First-principles data

Formula, Symmetry, Case, Method, Remark, Result, lab value
Cd2AlPN4, Pmn21, -, r²SCAN, -, density 5.835 g/cm³; mean distance to the nearest neighbour 1.828 Å; lattice constant a 6.124 Å; lattice constant b 5.931 Å; lattice constant c 5.309 Å; mean distance from the Al site to its 4 nearest neighbours 1.900 Å, -
Ti2TaIn, "P4/mmm, #123", -, PBEsol, -, density 9.150 g/cm³; mean distance to the nearest neighbour 2.811 Å; lattice constant a 3.323 Å; lattice constant c 6.436 Å; mean distance from the In site to its 14 nearest neighbours 3.082 Å, -
InNbO4, "I41md, #109", -, r²SCAN, -, density 6.088 g/cm³; mean distance to the nearest neighbour 1.988 Å; lattice constant a 6.796 Å; lattice constant c 6.419 Å; mean distance from the In site to its 6 nearest neighbours 2.157 Å, -
Na2MnO2, "P-3m1, #164", -, PBEsol, -, density 3.118 g/cm³; mean distance to the nearest neighbour 2.181 Å; lattice constant a 3.111 Å; lattice constant c 8.445 Å; mean distance from the Mn site to its 6 nearest neighbours 2.078 Å, -
CsKPt3Se4, "Fmm2, #42", -, HSE06, -, density 6.578 g/cm³; mean distance to the nearest neighbour 2.744 Å; lattice constant a 6.628 Å; lattice constant b 11.30 Å; lattice constant c 14.47 Å; mean distance from K to its 15 nearest neighbours 3.843 Å, -
In3GaAl2P6, "P-4m2, #115", -, r²SCAN, -, density 3.944 g/cm³; mean distance to the nearest neighbour 2.426 Å; lattice constant a 4.013 Å; lattice constant c 17.09 Å; mean distance from the P site to its 4 nearest neighbours 2.463 Å, -
PbSb2O6, C2/m, -, PBEsol, -, density 6.607 g/cm³; mean distance to the nearest neighbour 2.016 Å; lattice constant a 10.14 Å; lattice constant b 3.990 Å; lattice constant c 7.692 Å; β of the conventional cell 118.0 °, -
Mg2ScNi3, "P4/mmm, #123", -, r²SCAN, -, density 5.185 g/cm³; mean distance to the nearest neighbour 2.651 Å; lattice constant a 3.125 Å; lattice constant c 8.846 Å; mean distance from the Ni site to its 14 nearest neighbours 2.832 Å, -
LaPtAsO, "P4/nmm, #129", -, r²SCAN, -, density 9.392 g/cm³; mean distance to the nearest neighbour 2.457 Å; lattice constant a 4.275 Å; lattice constant c 8.223 Å; mean distance from the Pt site to its 4 nearest neighbours 2.497 Å, -
ordered KSrAs0.5P0.5, "P-4m2, #115", -, r²SCAN, -, density 2.842 g/cm³; mean distance to the nearest neighbour 3.229 Å; lattice constant a 5.294 Å; lattice constant c 7.490 Å; mean distance from the Sr site to its 10 nearest neighbours 3.543 Å, -
ordered Mg0.4Cd0.6O, "I4/mmm, #139", -, r²SCAN, -, density 6.492 g/cm³; mean distance to the nearest neighbour 2.216 Å; lattice constant a 3.238 Å; lattice constant c 22.73 Å; mean distance from the Cd site to its 6 nearest neighbours 2.304 Å, -
Zn4Se2STe, Pm, -, r2SCAN+rVV10, -, density 5.223 g/cm³; mean distance to the nearest neighbour 2.474 Å; lattice constant a 5.503 Å; lattice constant b 4.095 Å; lattice constant c 8.170 Å; β of the conventional cell 90.61 °, -
Sr2Ru4GaGeAs2, "Amm2, #38", -, r²SCAN, -, density 7.510 g/cm³; mean distance to the nearest neighbour 2.606 Å; lattice constant a 6.059 Å; lattice constant b 6.066 Å; lattice constant c 10.49 Å; mean distance from Ge to its 4 nearest neighbours 2.418 Å, -
HgSnBi2, "I-42d, #122", -, r²SCAN, -, density 7.941 g/cm³; mean distance to the nearest neighbour 2.918 Å; lattice constant a 6.787 Å; lattice constant c 13.39 Å; mean distance from Bi to its 4 nearest neighbours 2.926 Å, -
ZnCd2Se3, "I212121, #24", -, HSE06, -, density 6.086 g/cm³; mean distance to the nearest neighbour 2.593 Å; lattice constant a 4.107 Å; lattice constant b 7.265 Å; lattice constant c 19.28 Å; mean distance from Zn to its 4 nearest neighbours 2.533 Å, -
K2TaSBr5, I4mm, -, r²SCAN, -, density 4.050 g/cm³; mean distance to the nearest neighbour 2.745 Å; lattice constant a 7.284 Å; lattice constant c 10.67 Å; mean distance from the K site to its 12 nearest neighbours 3.688 Å, -
BeZn2CdTe4, "Pm, #6", -, HSE06, -, density 5.527 g/cm³; mean distance to the nearest neighbour 2.580 Å; lattice constant a 6.168 Å; lattice constant b 4.300 Å; lattice constant c 8.639 Å; β of the conventional cell 90.00 °, -
ordered AlAs0.8Sb0.2, "Imm2, #44", -, r²SCAN, -, density 3.835 g/cm³; mean distance to the nearest neighbour 2.478 Å; lattice constant a 4.086 Å; lattice constant c 5.768 Å; mean distance from the Al site to its 4 nearest neighbours 2.503 Å, -
Sc2Si2S7, C2/m, -, r²SCAN, -, density 2.508 g/cm³; mean distance to the nearest neighbour 2.192 Å; lattice constant a 8.342 Å; lattice constant b 10.42 Å; lattice constant c 5.786 Å; β of the conventional cell 102.7 °, -
MnPt2, "Immm, #71", -, r²SCAN, not the ground state, density 16.34 g/cm³; mean distance to the nearest neighbour 2.719 Å; lattice constant a 2.790 Å; lattice constant b 3.744 Å; lattice constant c 8.660 Å; mean distance from the Mn site to its 12 nearest neighbours 2.767 Å, -
Nb4GaSi, I422, -, r²SCAN, -, density 7.792 g/cm³; mean distance to the nearest neighbour 2.641 Å; lattice constant a 6.231 Å; lattice constant c 5.154 Å; mean distance from the Nb site to its 15 nearest neighbours 3.056 Å, -
zinc-blende BP, -, -0.8% uniaxial strain along [001], HSE06, -, density 3.013 g/cm³; mean distance to the nearest neighbour 1.956 Å; shortest distance from P to its first shell of neighbours 1.956 Å; longest distance from P to its first shell of neighbours 1.956 Å; mean transverse strain 0.145 %, "unstrained BP (cubic, F-43m): density 2.9 g/cm³ (298 K)"
CdCuSb2, "Amm2, #38", -, r²SCAN, -, density 6.915 g/cm³; mean distance to the nearest neighbour 2.708 Å; lattice constant a 4.574 Å; lattice constant b 5.261 Å; lattice constant c 8.372 Å; mean distance from the Cd site to its 7 nearest neighbours 2.850 Å, -
Pd2Cu2Zn, "I4/mmm, #139", -, r²SCAN, -, density 10.25 g/cm³; mean distance to the nearest neighbour 2.539 Å; lattice constant a 2.909 Å; lattice constant c 15.51 Å; mean distance from the Cu site to its 12 nearest neighbours 2.658 Å, -
MgHg2Pb2S5, Imm2, -, HSE06, -, density 5.781 g/cm³; mean distance to the nearest neighbour 2.622 Å; lattice constant a 4.271 Å; lattice constant b 4.278 Å; lattice constant c 31.45 Å; mean distance from the Pb site to its 4 nearest neighbours 2.834 Å, -
CaCdZn2Te4, "P-4m2, #115", -, r²SCAN, -, density 4.881 g/cm³; mean distance to the nearest neighbour 2.743 Å; lattice constant a 4.505 Å; lattice constant c 13.30 Å; mean distance from the Ca site to its 4 nearest neighbours 3.033 Å, -
ordered LiHgP0.5Sb0.5, "R3m, #160", -, PBEsol, -, density 7.341 g/cm³; mean distance to the nearest neighbour 2.655 Å; lattice constant a 4.490 Å; lattice constant c 22.07 Å; mean distance from the Hg site to its 10 nearest neighbours 3.012 Å, -
AgScZr2, "Pmm2, #25", -, r²SCAN, -, density 6.402 g/cm³; mean distance to the nearest neighbour 3.028 Å; lattice constant a 3.231 Å; lattice constant b 3.235 Å; lattice constant c 8.321 Å; mean distance from the Ag site to its 12 nearest neighbours 3.076 Å, -
Au2Ge2BiSb, "Pm, #6", -, r²SCAN, -, density 10.59 g/cm³; mean distance to the nearest neighbour 2.693 Å; mean distance from Bi to its 6 nearest neighbours 2.985 Å; mean distance from Sb to its 6 nearest neighbours 2.923 Å, -
Pt2CuGa, "P4/mmm, #123", -, r²SCAN, -, density 15.57 g/cm³; mean distance to the nearest neighbour 2.661 Å; lattice constant a 3.967 Å; lattice constant c 3.548 Å; mean distance from the Ga site to its 12 nearest neighbours 2.709 Å, -
CaAu2Al, "P63/mmc, #194", -, r²SCAN, -, density 9.194 g/cm³; mean distance to the nearest neighbour 2.776 Å; lattice constant a 4.464 Å; lattice constant c 9.651 Å; mean distance from the Ca site to its 8 nearest neighbours 3.100 Å, -
InGa3AsBi3, "Amm2, #38", -, r²SCAN, -, density 6.849 g/cm³; mean distance to the nearest neighbour 2.631 Å; lattice constant a 4.450 Å; lattice constant b 8.885 Å; lattice constant c 12.58 Å; mean distance from the Ga site to its 4 nearest neighbours 2.700 Å, -